{"compound": "orthorhombic Au₂Na₄PSb", "space_group": "Amm2, no. 38", "method": "DFT-r2SCAN", "lowest optical phonon at the zone centre (negative if imaginary) [cm⁻¹]": 43.43}
{"compound": "tetragonal Au₂Mg₂Ca", "space_group": "I4/mmm, no. 139", "method": "DFT-HSE06", "lowest optical phonon at the zone centre (negative if imaginary) [cm⁻¹]": 64.79}
{"compound": "trigonal BiSnIn₂Cu", "space_group": "P3m1, no. 156", "system": "cell parameters taken from AuIn₂SnBi", "method": "DFT-r2SCAN", "lowest optical phonon at the zone centre (negative if imaginary) [cm⁻¹]": 30.90}
{"compound": "cubic Ir₃Nb", "space_group": "Pm3̄m, no. 221", "system": "under biaxial strain of +0.75% in the (001) plane", "method": "DFT-HSE06", "lowest optical phonon at the zone centre (negative if imaginary) [cm⁻¹]": 137.4}
{"compound": "monoclinic Zn₂CdSeTeS", "space_group": "Cm, no. 8", "method": "DFT-PBEsol", "lowest optical phonon at the zone centre (negative if imaginary) [cm⁻¹]": 27.19}
{"compound": "cubic InNi₄Nd", "space_group": "F4̄3m, no. 216", "method": "SevenNet-0 (machine-learned potential)", "lowest optical phonon at the zone centre (negative if imaginary) [cm⁻¹]": 93.96}
{"compound": "cubic InTi₃N", "space_group": "Pm3̄m, no. 221", "system": "under biaxial strain of +2% in the (001) plane", "method": "PET-OMat-S (machine-learned potential)", "lowest optical phonon at the zone centre (negative if imaginary) [cm⁻¹]": 147.7}
{"compound": "triclinic SnCuF₆", "space_group": "P1̄, no. 2", "method": "MACE-MPA-0 (machine-learned potential)", "remark": "doubtful", "lowest optical phonon at the zone centre (negative if imaginary) [cm⁻¹]": 73.71}